| compound | space group | case | method | remark | result |
|---|---|---|---|---|---|
| polar orthorhombic (space group No. 29) Hf0.5Zr0.5O2 co-substituted with Al (3.12% of cation sites) and Y (3.12% of cation sites) plus compensating O-site vacancies (1.56% of O sites) | - | stress-free, one quasi-random Hf15Zr15AlYO63 cell, uniform polarization reversal with oxygen crossing the cation planes, through Pbcm | r²SCAN+rVV10 | this method missed its lab check; real films switch at far lower fields | intrinsic coercive field for forward switching, from the steepest slope of the energy path 14.0 MV/cm; intrinsic coercive field from the maximum slope of the switching path, backward 13.7 MV/cm |
| neutral C atom interacting with a neutral O atom in vacuum | - | lowest electronic state found, head-on collision, by centre-of-mass energy | scalar-relativistic Hartree-Fock | not checked against measurements | minimum internuclear distance at a collision energy of 1 eV 0.851 Å; minimum internuclear distance at a collision energy of 3 eV 0.832 Å; minimum internuclear distance at a collision energy of 10 eV 0.779 Å; minimum internuclear distance at a collision energy of 30 eV 0.689 Å; minimum internuclear distance at a collision energy of 100 eV 0.546 Å; minimum internuclear distance at a collision energy of 300 eV 0.3837 Å |
| a-Al2O3 slab with 7.2 surface OH per nm² | - | bis(tert-butylimido)bis(dimethylamido)molybdenum adsorbed on a full inhibitor layer of butylphosphonic acid (bound by BuPO3H2 + OH* → PC4H10O3* + H2O; 5.4 per nm²), 1.11 nm² cell | transition-state theory on ωB97M-V//r²SCAN+rVV10 | not checked against measurements; crowded by its periodic images; one patch of a glass that a learned potential made; the reference layer relaxed to a lower form; the slab has a lower form; with estimated vibrations | log10 k_des (k_des in s⁻¹) for desorption of the intact molecule at 150 °C 10.2; log10 k_des (k_des in s⁻¹) for desorption of the intact molecule at 250 °C 12.0 |
| MgCp2 adsorbed on Si(111), with one H on each top Si atom | - | coverage 0.87 per nm², intact | r²SCAN+rVV10 | - | net charge of the adsorbed species by Bader partitioning -0.01 e; adsorption-induced change in vacuum level, ΔE_vac -0.08 eV |
| the reaction IrO(cod)* → IrO* + cod* on Ir(111) | - | cod: 1,5-cyclooctadiene | harmonic transition-state theory on r²SCAN+rVV10//rev-vdW-DF2 | the same calculation in rev-vdW-DF2 missed its lab check on barriers | log10(kf/s⁻¹) at 200 °C -7.4; log10(kf/s⁻¹) at 300 °C -3.5; log10(kf/s⁻¹) at 400 °C -0.8; log10 of the reverse rate constant in s⁻¹ at 300 °C, per site at unit coverages -3.6 |
| Zn2SiO4 in the amorphous state | - | reaction Si-O + H2O → Si-OH + H-O of one molecule with one Si-O bond, at one 1.6 Å bond picked for a low transition state, with the attacked Si bonded to 4 O, and the leaving O to 1 Si and 1 Zn at an angle of 109° to the bond | transition-state theory on r²SCAN+rVV10 | not checked against measurements; a learned potential made the glass; other bonds change too; the highest of 2 saddles; includes the molecule's move from another atom, where it may react more easily; no tunnelling or back reaction | base-10 logarithm of the ZPE-inclusive rate prefactor in s⁻¹ at 25 °C 13.4; base-10 logarithm of the ZPE-inclusive rate prefactor in s⁻¹ at 400 °C 13.4; base-10 logarithm of the ZPE-inclusive rate prefactor in s⁻¹ at 900 °C 13.5 |
| w-GaN:Sc with Sc at 29.2% of cation sites | - | stress-free, one quasi-random Ga34Sc14N48 cell | GGA-PBEsol | - | unit-cell parameter a 3.283 Å; unit-cell dimension along the c axis 5.198 Å |
| amorphous In-Ga-Zn oxide (In:Ga:Zn = 2:1:3) | - | In atom (bonded to 5 O at 2.05 to 2.21 Å), defect-free, quenched sample 1 | HSE06 on r²SCAN geometries | such values missed their lab check, which had only other elements; a learned potential made the glass; the sign means little, as η is near 1 | ¹¹⁵In quadrupolar coupling constant C_Q -293 MHz |
| neutral Ca atom interacting with a neutral Pb atom in vacuum | - | lowest electronic state found, relative to the separate atoms | scalar-relativistic CCSD(T) | not checked against measurements; lacks spin-orbit coupling, which matters here | pair interaction energy at an interatomic distance of 1 Å 194.7 eV; pair interaction energy at an interatomic distance of 1.1 Å 131.9 eV; pair interaction energy at an interatomic distance of 1.2 Å 90.84 eV; pair interaction energy at an interatomic distance of 1.3 Å 63.08 eV; pair interaction energy at an interatomic distance of 1.4 Å 44.00 eV; pair interaction energy at an interatomic distance of 1.5 Å 30.82 eV |
| surface product of MoO2Br2 + N-H* → N-MoO2Br* + HBr on a-Si3N4 with 4.3 NH2 and 4.3 NH sites per square nanometer | - | H2 adsorbed, 1.16 nm² cell | transition-state theory on r²SCAN+rVV10 | not checked against measurements; one patch of a glass that a learned potential made; the precursor's own reaction is doubtful; the slab has a lower form | molecular desorption activation energy from the local Arrhenius slope at 250 °C 0.01 eV; log10 of the attempt frequency for molecular desorption in s⁻¹ at 250 °C 12.8; log10 k_des (k_des in s⁻¹) for desorption of the intact molecule at 150 °C 12.7; log10 k_des (k_des in s⁻¹) for desorption of the intact molecule at 250 °C 12.8; log10 k_des (k_des in s⁻¹) for desorption of the intact molecule at 350 °C 12.8; log10 k_des (k_des in s⁻¹) for desorption of the intact molecule at 450 °C 12.7 |
| reaction Ti(N(CH3)2)4* → Ti(CH3NCH2)(N(CH3)2)3* + H* on Si-terminated C54-TiSi2(111) precovered with 8.8 Si per nm² | - | 1.82 nm² cell | rev-vdW-DF2 | this method missed its lab check on clean surfaces' barriers; the barrier may be far too high, as the path may not begin at the reactant's lowest pose; the search may have missed a lower arrangement of the layer; the clean surface was searched harder than the layer; it binds differently on the clean surface | difference in gas-referenced transition-state energy between the covered and clean surfaces (covered − clean) 0.18 eV |
| dissociative electron ionisation of an isolated CHF2CF2CH2F molecule into CH2FCF2⁺, neutral CHF2 and 2 outgoing electrons | - | parent molecule: 1,1,2,2,3-pentafluoropropane | ωB97M-V//ωB97X-D3(BJ) | - | 0 K thermochemical threshold energy 12.18 eV |
| interstitial N at the Σ5 (210)[001] symmetric tilt grain boundary in L12 Al3Sc | - | 0.89 solute atoms per nm² | RPBE | not checked against measurements | minimum E_seg with respect to an equivalent bulk Al3Sc site (negative if bound) -0.70 eV |
| reaction SiI* → I* + Si* on Ru/Si-terminated CsCl-type RuSi(110) | - | - | harmonic transition-state theory on optB88-vdW//rev-vdW-DF2 | the same calculation in rev-vdW-DF2 missed its lab check on barriers | log10(kf/s⁻¹) at 200 °C 9.1; log10(kf/s⁻¹) at 300 °C 9.7; log10(kf/s⁻¹) at 400 °C 10.1; log10 of the reverse rate constant in s⁻¹ at 300 °C, per site at unit coverages 8.9 |
| clean Ge(001) 2×1 | - | reaction BH3(g) → BH2* + H* (dissociative adsorption; BH2 goes to the Ge atom and H to the Si atom) at the two atoms of one dimer (bare Ge and bare Si), 2.56 nm² cell | RPBE//r²SCAN+rVV10 | r2SCAN+rVV10 missed its lab check on barriers; other bonds change too | reverse barrier 0.25 eV |
| the aqueous cleavage of the Si-O bond of Si(OSiH3)2(OH)-OSiH3 (a cluster model of SiO2) by water (helped by acetic acid) | - | 3 further explicit waters, etchant at 1 mol/L, associative path | ωB97M-V/SMD//B3LYP-D4 | this method missed its lab check; the change with temperature is unreliable | ΔG‡ at 80 °C (maximum rise in G from the reactants or any prior minimum) 98.3 kJ/mol; log10 of the per-bond transition state theory rate in s⁻¹ at 80 °C in 1 M etchant -1.7 |
| gas-phase reaction BCl(NH2)2 → BCl(NH2) + NH2 | - | - | ωB97M-V//PBE0-D3(BJ) | not checked against measurements | bond dissociation enthalpy at 298 K 546.6 kJ/mol; Gibbs free energy change of the reaction at 298 K and 1 bar 496 kJ/mol; Gibbs free energy change of the reaction at 500 K and 1 bar 462 kJ/mol; Gibbs free energy change of the reaction at 700 K and 1 bar 428 kJ/mol |
| non-crystalline In–Ga–Zn oxide with [In]:[Ga]:[Zn] = 1:1:2 | - | O vacancy holding one H (charge 0; as H on metal; the missing O was bonded to 1 In, 1 Ga and 2 Zn; nearest metals In at 2.0 Å, In at 2.0 Å, Zn at 2.1 Å, Ga at 2.6 Å and Zn at 3.3 Å) | r²SCAN | not checked against measurements; a learned potential made the glass; it may ionize in a larger cell; this form is never the stable one in HSE06 | In, Ga and H hyperfine-induced ESR width (SD of the full spectrum about its centre) 247.5 mT; standard deviation of the complete electron paramagnetic resonance line shape from hyperfine coupling to all indium, gallium and hydrogen nuclei but the single largest contributor 142.5 mT; spin-density participation ratio normalised to a cell of about 160 atoms 0.094 |
| the gas-phase dissociative electron attachment e⁻ + Nb(NtBu) → Nb⁻ + NtBu | - | - | B2GP-PLYP-D3(BJ)//ωB97X-D3(BJ) | not checked against measurements; an atom's spin-orbit lowering may be too small | 0 K thermochemical threshold energy 4.91 eV |
| amorphous phase of InGaZnO4 (270 K/ps quench) | - | O atom (neighbours In at 2.12 Å (which has 4 O), In at 2.18 Å (5 O), In at 2.27 Å (5 O); 2.49 Å from the defect) with the most spin in its sphere at an O vacancy (charge +1; the missing O was bonded to 3 In and 1 Ga; nearest metals In at 1.5 Å, In at 2.1 Å, In at 2.4 Å, Ga at 2.8 Å and In at 3.6 Å) | r²SCAN | not checked against measurements; a learned potential made the glass; this form is never the stable one in HSE06 | ¹⁷O isotropic hyperfine coupling constant -96.0 MHz; principal value of A(¹⁷O) with the smallest magnitude -67.0 MHz; ¹⁷O hyperfine principal value (intermediate in magnitude) -68.0 MHz; principal ¹⁷O HFCC (largest in magnitude) -154 MHz |
| splitting of chemisorbed SiFI2 into adsorbed SiI2 and a fluorine adatom on Si-terminated NiSi2(111) | - | - | harmonic transition-state theory on r²SCAN+rVV10//rev-vdW-DF2 | the same calculation in rev-vdW-DF2 missed its lab check on barriers; a reactant or product has no intact minimum | log10(kf/s⁻¹) at 200 °C 1.3; log10(kf/s⁻¹) at 300 °C 3.3; log10(kf/s⁻¹) at 400 °C 4.7 |
| gas-phase reaction Ca(OEt)2 → CaH(OEt) + MeCHO | - | - | PBE0-D3(BJ) | - | imaginary frequency of the transition state (absolute value) 133 cm-1; transition-state C-H bond length (bond being broken) 3.087 Å; transition-state Ca-O bond length (bond being broken) 2.362 Å; internuclear distance of the partially formed Ca-H bond in the activated complex 2.089 Å |
| bare monoclinic HfO2(-111) | - | Cl atom (bonded to Al, and to Hf of the surface) of intact adsorbed AlMe2Cl, coverage 0.76 per nm² | HSE06 ΔSCF on r²SCAN+rVV10 geometries | its lab check passed, but had no case like this | binding energy Eb of the chlorine 2p3/2 level with respect to the vacuum level of the surface without adsorbates (calibrated to one measured line) 204.29 eV |
| wurtzite GaN | P63mc | vacancy of Ga next to interstitial F, charge -2, Cs symmetry | r²SCAN | - | length of the defect's F-N bond 1.460 Å; total spin moment m_spin 0 μ_B |
| clean (0001) facet of Ru | - | HfCl4 adsorbed on a full inhibitor layer of bis(dimethylamino)dimethylsilane (bound by SiMe2(NMe2)2 → SiC6H17N2* + ½ H2; 1.9 per nm²), less one molecule per cell,, 1.57 nm² cell, gas at 10 Pa | transition-state theory on optB88-vdW//r²SCAN+rVV10 | not checked against measurements; with estimated vibrations | lg θeq for molecular adsorption at 250 °C, with no reactions considered 0.0 |
| wurtzite AlN alloyed with Mg and Zr at 16.7% and 16.7% of the cation sites, respectively | - | (0001) film at +3% biaxial strain, one quasi-random Al32Mg8Zr8N48 cell | r²SCAN+rVV10 | - | mean Z*⊥(N), perpendicular to c -2.70 e; mean Born dynamical charge of N along [0001] or [001] (c axis) -2.97 e |
| w-AlN:Gd with Gd at 16.7% of cation sites | - | (0001) film at +1% biaxial strain, one quasi-random Al40Gd8N48 cell, lowest unconstrained path found for polarization reversal in 48 formula units | r²SCAN+rVV10 | not checked against measurements | polarization switching barrier 62.2 meV per formula unit |
| a shorted capacitor of polar (Pca21) ZrO2 (001) between N-ended VN(111) electrodes | - | 8 cation planes thick, rock-salt VN strained to fit the film, abrupt single-domain model, polarization counted from cubic fluorite | LDA on r²SCAN+rVV10 geometries | the same calculation in HSE06 missed its lab check; the electrode is strained by up to 5.0%; an electrode reconstructed | electron barrier height for polarization directed away from the interface 1.77 eV; n-type Schottky barrier with polarisation pointing towards the interface 2.21 eV; hole injection barrier at the electrode from which the polarization points away 2.07 eV; hole barrier height for polarization directed toward the interface 1.63 eV |
| atomic C adsorbed on Al/Co-terminated CoAl(110) | - | - | r²SCAN+rVV10//rev-vdW-DF2 | the same calculation in rev-vdW-DF2 missed its lab check; the slab's lower magnetic state isn't used | ΔE_form (ref. CH4(g) and H2(g)) 1.72 eV |
| SiOCH, modeled as methylated amorphous SiO2 with 2.8 Si-CH3 and 1.4 OH per nm² | - | reaction O-[C4H12NSi]* + MoCl5 → O-MoCl4* + [C4H12NSi]Cl at a full inhibitor layer of bis(dimethylamino)dimethylsilane (bound by SiMe2(NMe2)2 + H* → SiC4H12N* + C2H7N; 0.7 per nm²), 1.45 nm² cell, gas at 10 Pa | transition-state theory on r²SCAN+rVV10 | not checked against measurements; one patch of a glass that a learned potential made; the adsorbed precursor is ionized, so this holds only at about one per cell; the slab may have a lower form; with estimated vibrations | base-10 logarithm of the Arrhenius A factor for reaction from the adsorbed precursor state in s⁻¹ at 400 °C 11.8; log10 of the first-order rate constant for reaction of the adsorbed species, in s⁻¹, at 400 °C -9.1 |
| polar o-Hf0.25Zr0.75O2 with 3.12% of the cations replaced by Sr and 1.56% of the O sites left vacant as compensation | - | stress-free, one quasi-random Zr24Hf7SrO63 cell, single domain, axis 1 the long one and 3 along the polarization as counted from fluorite | GGA-PBEsol | not checked against measurements | piezoelectric strain constant d33 -2.4 pm/V; piezoelectric strain constant d31 -1.8 pm/V; piezoelectric strain constant d32 -3.4 pm/V; piezoelectric strain constant d15 -3.0 pm/V; piezoelectric strain constant d24 8.4 pm/V; thin-film piezoelectric coefficient d33,f along c, substrate-clamped -4.13 pm/V |
| the gas-phase dissociative electron attachment e⁻ + (SiMe2OMe)2O → CH3Si(O)(CH3)OCH3 + SiMe2(OMe)⁻ | - | parent molecule: 1,3-dimethoxytetramethyldisiloxane | ωB97M-V//ωB97X-D3(BJ) | not checked against measurements | 0 K thermochemical threshold energy 5.08 eV |